Computed values

We ran r²SCAN+rVV10 on cubic Bi₂Sn₂O₇(110) grown on cubic BeSe(110) and found that its work of separation is 0.99 J/m² and its shortest distance across is 1.54 Å.
When hexagonal ZrB₂(10-11) grown on cubic YMg(110) is calculated with r²SCAN+rVV10, the work of separation is 2.73 J/m², the shortest distance across is 2.38 Å and the contact potential is 0.39 eV.
We ran r²SCAN+rVV10 on rhombohedral Ba₃Nb₂O₈(01-12) grown on cubic MnSe(100) and found that its work of separation is 0.77 J/m², its shortest distance across is 2.09 Å and its interface dipole is -1.98 eV.
We ran r²SCAN+rVV10 on NaCl-type PaN(100) grown on orthorhombic HfSi₂(010) and found that its work of separation is 4.78 J/m², its shortest distance across is 2.23 Å and its contact potential is -1.20 eV.
We ran r²SCAN+rVV10 on Pm-3m LaB6(111) on Cm InGa3N4(010) [wurtzite (11-20)] (remark: this method failed a lab check: work of separation) and found that its work of separation is 1.68 J/m².
When tetragonal TiAl₃(001) grown on L-Mg₂NF(001) is calculated with r²SCAN+rVV10 (remark: this method failed a lab check: work of separation), the work of separation is 1.14 J/m².
When tetragonal Hf₂Si(001) grown on cubic RbHgF₃(100) is calculated with r²SCAN+rVV10 (remark: this method failed a lab check: work of separation), the work of separation is 5.15 J/m².
We ran r²SCAN+rVV10 on cubic PrH₂(110) grown on pyrochlore-type La₂Zr₂O₇(110) (remark: this method failed a lab check: work of separation) and found that its work of separation is 1.40 J/m².